1. D022 TaPd3 [I4/mmm]: r²SCAN0 lattice parameter along the a axis 3.872 Å, unit cell dimension c 7.960 Å; vs experiment: a = 3.89 Å (TiAl3 type (DO22))